crystal	symmetry	theory	remark	energy relative to the Cmmm phase (form 1) [meV/atom]
Ti3VO8	P63mc	PBE	doubtful: it includes the strain energy of another functional's geometry	74.68
ordered Mg0.5Zn0.5O	P3m1	r2SCAN	doubtful: it includes the strain energy of another functional's geometry	-30.57